Computed values

Within DFT (r2SCAN), Ti4Ni3Pt2 in C2/m is found to have an ω_p of 2.58 eV, a root mean square (RMS) electron velocity on the Fermi surface of 2.00 ×10⁵ m/s, a bulk resistivity × electron mean free path of 17.5 ×10⁻¹⁶ Ω m², an ω_p,min of 2.00 eV, a Drude plasma energy (maximum over directions) of 3.03 eV and a ρλ product along the best axis of 14.7 ×10⁻¹⁶ Ω m².
La3YPt8 in R3m was studied in DFT (r2SCAN), where its ω_p equals 2.82 eV, its root mean square (RMS) electron velocity on the Fermi surface equals 4.70 ×10⁵ m/s, its bulk resistivity × electron mean free path equals 29.9 ×10⁻¹⁶ Ω m², its ω_p,min equals 2.67 eV, its Drude plasma energy (maximum over directions) equals 2.89 eV and its ρλ product along the best axis equals 28.6 ×10⁻¹⁶ Ω m².
Within r2SCAN+U, CuMg14MnO16 in Pmmm is found to have an ω_p of 1.03 eV, a root mean square (RMS) electron velocity on the Fermi surface of 2.28 ×10⁵ m/s, a bulk resistivity × electron mean free path of 116 ×10⁻¹⁶ Ω m², an ω_p,min of 0.05 eV, a Drude plasma energy (maximum over directions) of 1.38 eV and a ρλ product along the best axis of 65.4 ×10⁻¹⁶ Ω m².
Within DFT (r2SCAN), Sc2Zn2Sn in P4/mbm is found to have an ω_p of 2.91 eV, a root mean square (RMS) electron velocity on the Fermi surface of 4.27 ×10⁵ m/s, a bulk resistivity × electron mean free path of 28.0 ×10⁻¹⁶ Ω m², an ω_p,min of 2.83 eV, a Drude plasma energy (maximum over directions) of 3.05 eV and a ρλ product along the best axis of 24.7 ×10⁻¹⁶ Ω m².
BaIn3Bi2 in C2/m was studied in r2SCAN+rVV10, where its ω_p equals 3.17 eV, its root mean square (RMS) electron velocity on the Fermi surface equals 5.00 ×10⁵ m/s, its bulk resistivity × electron mean free path equals 27.3 ×10⁻¹⁶ Ω m², its ω_p,min equals 2.31 eV, its Drude plasma energy (maximum over directions) equals 3.59 eV and its ρλ product along the best axis equals 22.3 ×10⁻¹⁶ Ω m².
Within DFT (r2SCAN), Ca2Rh4GaGe3 in P-4m2 is found to have an ω_p of 4.17 eV, a root mean square (RMS) electron velocity on the Fermi surface of 5.21 ×10⁵ m/s, a bulk resistivity × electron mean free path of 15.6 ×10⁻¹⁶ Ω m², an ω_p,min of 3.32 eV, a Drude plasma energy (maximum over directions) of 4.54 eV and a ρλ product along the best axis of 12.9 ×10⁻¹⁶ Ω m².
Ra2CaOsO6 in Fm-3m was studied in DFT (r2SCAN), where its ω_p equals 0.80 eV, its root mean square (RMS) electron velocity on the Fermi surface equals 0.86 ×10⁵ m/s and its bulk resistivity × electron mean free path equals 76.0 ×10⁻¹⁶ Ω m².
Within DFT (r2SCAN), Zr2PtZn16 in R3m is found to have an ω_p of 3.65 eV, a root mean square (RMS) electron velocity on the Fermi surface of 5.19 ×10⁵ m/s, a bulk resistivity × electron mean free path of 20.3 ×10⁻¹⁶ Ω m², an ω_p,min of 3.51 eV, a Drude plasma energy (maximum over directions) of 3.71 eV and a ρλ product along the best axis of 19.1 ×10⁻¹⁶ Ω m².
Zr2Ru6B in Fm-3m was studied in DFT (r2SCAN), where its ω_p equals 4.97 eV, its root mean square (RMS) electron velocity on the Fermi surface equals 3.79 ×10⁵ m/s and its bulk resistivity × electron mean free path equals 8.69 ×10⁻¹⁶ Ω m².
LaCo2GeB in I4mm was studied in DFT (r2SCAN), where its ω_p equals 3.27 eV, its root mean square (RMS) electron velocity on the Fermi surface equals 3.42 ×10⁵ m/s, its bulk resistivity × electron mean free path equals 16.5 ×10⁻¹⁶ Ω m², its ω_p,min equals 2.63 eV, its Drude plasma energy (maximum over directions) equals 4.26 eV and its ρλ product along the best axis equals 10.1 ×10⁻¹⁶ Ω m².
Sr2Mg17 in P63/mmc was studied in DFT (r2SCAN), where its ω_p equals 3.56 eV, its root mean square (RMS) electron velocity on the Fermi surface equals 5.28 ×10⁵ m/s, its bulk resistivity × electron mean free path equals 22.3 ×10⁻¹⁶ Ω m², its ω_p,min equals 3.47 eV, its Drude plasma energy (maximum over directions) equals 3.74 eV and its ρλ product along the best axis equals 20.5 ×10⁻¹⁶ Ω m².
LiRhPdIn in F-43m was studied in DFT (r2SCAN), where its ω_p equals 5.40 eV, its root mean square (RMS) electron velocity on the Fermi surface equals 8.28 ×10⁵ m/s and its bulk resistivity × electron mean free path equals 15.1 ×10⁻¹⁶ Ω m².
Ca2Mn2Ni15 in R-3m was studied in DFT (r2SCAN), where its ω_p equals 3.32 eV, its root mean square (RMS) electron velocity on the Fermi surface equals 2.34 ×10⁵ m/s, its bulk resistivity × electron mean free path equals 15.3 ×10⁻¹⁶ Ω m², its ω_p,min equals 3.28 eV, its Drude plasma energy (maximum over directions) equals 3.38 eV and its ρλ product along the best axis equals 14.8 ×10⁻¹⁶ Ω m².
CrMn3 in P-4m2 was studied in DFT (r2SCAN), where its ω_p equals 2.71 eV, its root mean square (RMS) electron velocity on the Fermi surface equals 2.87 ×10⁵ m/s, its bulk resistivity × electron mean free path equals 20.5 ×10⁻¹⁶ Ω m², its ω_p,min equals 2.64 eV, its Drude plasma energy (maximum over directions) equals 2.83 eV and its ρλ product along the best axis equals 19.8 ×10⁻¹⁶ Ω m².
Within DFT (r2SCAN), VPd6Ga in P4/mmm is found to have an ω_p of 3.33 eV, a root mean square (RMS) electron velocity on the Fermi surface of 3.21 ×10⁵ m/s, a bulk resistivity × electron mean free path of 16.1 ×10⁻¹⁶ Ω m², an ω_p,min of 2.13 eV, a Drude plasma energy (maximum over directions) of 3.78 eV and a ρλ product along the best axis of 13.0 ×10⁻¹⁶ Ω m².
TiPdP in Pnma was studied in DFT (r2SCAN), where its ω_p equals 2.17 eV, its root mean square (RMS) electron velocity on the Fermi surface equals 2.40 ×10⁵ m/s, its bulk resistivity × electron mean free path equals 28.0 ×10⁻¹⁶ Ω m², its ω_p,min equals 2.00 eV, its Drude plasma energy (maximum over directions) equals 2.29 eV and its ρλ product along the best axis equals 25.5 ×10⁻¹⁶ Ω m².
Within DFT (r2SCAN), Y2AlGe3 in Pnma is found to have an ω_p of 2.88 eV, a root mean square (RMS) electron velocity on the Fermi surface of 4.60 ×10⁵ m/s, a bulk resistivity × electron mean free path of 28.7 ×10⁻¹⁶ Ω m², an ω_p,min of 1.97 eV, a Drude plasma energy (maximum over directions) of 4.03 eV and a ρλ product along the best axis of 15.7 ×10⁻¹⁶ Ω m².
La5Pd6In11 in Cmmm was studied in DFT (r2SCAN), where its ω_p equals 2.22 eV, its root mean square (RMS) electron velocity on the Fermi surface equals 3.79 ×10⁵ m/s, its bulk resistivity × electron mean free path equals 41.3 ×10⁻¹⁶ Ω m², its ω_p,min equals 1.44 eV, its Drude plasma energy (maximum over directions) equals 3.11 eV and its ρλ product along the best axis equals 23.3 ×10⁻¹⁶ Ω m².
Zr3C2 in R-3m was studied in DFT (r2SCAN), where its ω_p equals 2.53 eV, its root mean square (RMS) electron velocity on the Fermi surface equals 3.10 ×10⁵ m/s, its bulk resistivity × electron mean free path equals 27.2 ×10⁻¹⁶ Ω m², its ω_p,min equals 1.64 eV, its Drude plasma energy (maximum over directions) equals 2.87 eV and its ρλ product along the best axis equals 22.2 ×10⁻¹⁶ Ω m².
Within DFT (r2SCAN), ordered ZrVGe0.5Si0.5 in P4mm is found to have an ω_p of 3.20 eV, a root mean square (RMS) electron velocity on the Fermi surface of 3.93 ×10⁵ m/s, a bulk resistivity × electron mean free path of 20.0 ×10⁻¹⁶ Ω m², an ω_p,min of 2.07 eV, a Drude plasma energy (maximum over directions) of 3.64 eV and a ρλ product along the best axis of 15.6 ×10⁻¹⁶ Ω m².
Within DFT (r2SCAN), Y3Au4Si2 in C2/m is found to have an ω_p of 3.29 eV, a root mean square (RMS) electron velocity on the Fermi surface of 5.68 ×10⁵ m/s, a bulk resistivity × electron mean free path of 29.1 ×10⁻¹⁶ Ω m², an ω_p,min of 2.63 eV, a Drude plasma energy (maximum over directions) of 3.59 eV and a ρλ product along the best axis of 25.6 ×10⁻¹⁶ Ω m².
diindium sulfide in P31m was studied in r2SCAN+rVV10, where its ω_p equals 1.35 eV, its root mean square (RMS) electron velocity on the Fermi surface equals 3.81 ×10⁵ m/s, its bulk resistivity × electron mean free path equals 110 ×10⁻¹⁶ Ω m², its ω_p,min equals 1.11 eV, its Drude plasma energy (maximum over directions) equals 1.45 eV and its ρλ product along the best axis equals 97.9 ×10⁻¹⁶ Ω m².
Within DFT (r2SCAN), BaPd8P2 in C2/m is found to have an ω_p of 3.55 eV, a root mean square (RMS) electron velocity on the Fermi surface of 4.85 ×10⁵ m/s, a bulk resistivity × electron mean free path of 20.1 ×10⁻¹⁶ Ω m², an ω_p,min of 2.53 eV, a Drude plasma energy (maximum over directions) of 4.26 eV and a ρλ product along the best axis of 15.2 ×10⁻¹⁶ Ω m².
Within DFT (r2SCAN), ordered Ba0.5Sr0.5In3 in Pmm2 is found to have an ω_p of 4.42 eV, a root mean square (RMS) electron velocity on the Fermi surface of 7.97 ×10⁵ m/s, a bulk resistivity × electron mean free path of 21.8 ×10⁻¹⁶ Ω m², an ω_p,min of 1.59 eV, a Drude plasma energy (maximum over directions) of 5.83 eV and a ρλ product along the best axis of 14.4 ×10⁻¹⁶ Ω m².